First-principles data

Compound & Space group & Theory & Remark & Excess enthalpy over a mechanical mixture of P4/mmm Ga$_2$PN and P4/mmm Al$_2$PN [meV atom⁻¹] \\
\hline
Al$_3$GaP$_2$N$_2$ & No. 139 & PET-OMAD-S (machine-learned potential) & doubtful: the cell and its end members may not have kept one structure & -12.6 \\